Calculated properties

PBE0-D3(BJ) on r2SCAN+rVV10 geometries predicts that the reaction B-N + H2S → B-SH + H-N of one molecule with one B-N bond in amorphous sp² network of BN (single 1.41 Å bond picked for low TS energy, attacked B 3-fold coordinated by N, leaving N 3-fold coordinated by B with its other bonds at 112° and 123° to this one) (remark: the same calculation in r2SCAN+rVV10 missed its lab check on reaction energies; the glass is a bond-switching model; other bonds change too; the attacked bond doesn't fully break) has a ΔEr with respect to the isolated gas molecule and the empty glass host (exothermic if < 0) of 0.00 eV.
a mean-field microkinetic model on r2SCAN+rVV10//rev-vdW-DF2 (worse than guessing on published processes) gives thermal ALD of Co on Co(0001) from Co(tmeda)Cl2, then O2, then CH3OH (doses: 10 Pa for 2 s then 100 Pa for 10 s then 100 Pa for 10 s, with 5 s purges, tmeda: tetramethylethylenediamine) (remark: this model missed its lab check; the model has no sink for the precursor's carbon, so any that stays limits growth; no growth of Co, with solid C favoured; that may be false, as this functional puts deposition too far uphill) a net Co growth per cycle at 200 °C of 0.00 atoms/nm².
r2SCAN+rVV10 gives the etch step HF(g) → F (on 1 Zr) + H (on 1 O) (HF splitting its H-F bond, starting over Zr and O) on hydroxylated monoclinic ZrO₂(1̄11) carrying 2.3 on-top (terminal) OH, 2.3 bridging OH and 2.3 H₂O per square nanometre (periodic slab with a lateral area of 1.33 nm²) (remark: so low a frequency is only rough) a transition-state imaginary frequency ν‡ (lower limit) of 89 cm⁻¹.
LAK on r2SCAN geometries gives a Ga atom (bonded to 4 O; 3.84 Å from the defect) at an O vacancy (charge +2; the missing O was bonded to 4 Zn; nearest metals Zn at 2.2 Å, Zn at 2.5 Å, Zn at 2.6 Å, Ga at 3.3 Å and Ga at 3.6 Å) in a-In–Ga–Zn–O with cation ratio In:Ga:Zn = 1:1:2 (remark: such values missed their lab check; a learned potential made the glass) a ⁷¹Ga QCC (C_Q) of -12.5 MHz.